Simulation summary

At the WC level, In3Ga2P5 (I-4m2) (remark: doubtful: it includes the strain energy of another functional's geometry) shows a formation energy from the elements of -0.3 eV atom⁻¹.

According to r2SCAN+rVV10, HfTiAuCu (#99) has a density of electronic states g(E) within roughly 0.4 eV on either side of the Fermi level of 0.516 states/eV per atom.

At the r2SCAN level, NaAg$_{3}$ZrSe$_{4}$ (#215) shows a ρ of 4.970 g/cc, an average nearest-neighbor distance of 2.639 angstrom, an a-axis lattice constant of 6.315 angstrom and an average Zr-site bond length (4 nearest neighbors) of 2.559 angstrom.

At the r2SCAN level, SrCaOTe (#186) shows a static k value of 11.

According to r2SCAN, ordered MgHf$_{0.5}$Ti$_{0.5}$O$_{3}$ (#146) has a lowest zone-centre optic mode frequency (negative when imaginary) of 192.7 cm⁻¹, a mean electronic dielectric constant ε$_{∞}$ of 4.333, a long-wavelength refractive index n$_{∞}$ averaged over polarisation directions of 2.082 and a Δn (n$_{e}$ − n$_{o}$) of -0.050.

According to r2SCAN+SOC, PtZn2Al (P4/mmm) (remark: doubtful: it includes the strain energy of another functional's geometry) has a formation energy from the elements of -0.4 eV atom⁻¹.

According to HISS, RuPt (P4/mmm) (on the lattice of FePt) has a density of electronic states g(E) within roughly 0.2 eV on either side of the Fermi level of 0.960 states/eV per atom and an average Fermi velocity of 6.067 10⁵ m/s.

At the HSE06 level, Zr$_{2}$PdAg$_{3}$In$_{2}$ (#115) shows a density of electronic states g(E) within roughly 0.2 eV on either side of the Fermi level of 0.215 states/eV per atom.

According to r2SCAN, RbLaF$_{4}$ (#123) (remark: doubtful) has a hole effective mass m$_{h}$* harmonically averaged over directions of 2.835 m₀.

At the r2SCAN+rVV10 level, GaAlPN (#156) shows a computed E$_{g}$ of 0.0 eV.

According to B1WC, KNaCuAs (#40) has a computed E$_{g}$ of 1.6 eV.

At the r2SCAN level, Li2NaInI4 (P2/m) shows an average electron effective mass of 0.40 m₀.